Hg$_2$Zn$_3$S$_4$Se (I-4m2, no. 119) | DFT-PBEsol | Debye temperature derived from elastic moduli 238.2 K
TiVN2 (R-3m), -1.5% biaxial strain in the (0001) plane | GFN1-xTB (tight binding) | E$_{strain}$ 4.487 meV atom⁻¹ | average of the two in-plane principal stresses (tension taken as positive) -6.607 GPa